Calculated properties

Within r²SCAN+rVV10, the reaction HfCp2Me2 → Hf(C5H5)2Me* + Me* (HfCp2Me2 = bis(cyclopentadienyl)dimethylhafnium) at a full inhibitor layer of bis(dimethylamino)dimethylsilane (bound by SiMe2(NMe2)2 → SiC4H12N* + C2H6N*; 1.3 per nm²) on clean tungsten (110) surface (simulation cell cross-section 1.48 nm²) (remark: an unconfirmed saddle; the inhibitors move aside, over an unknown barrier) is found to have a Bader partial charge on the reacting W atom in the transition-state structure of 0.09 e, a Bader partial charge on the reacting Hf atom in the transition-state structure of 2.07 e and a Bader partial charge on the reacting C atom in the transition-state structure of -0.53 e.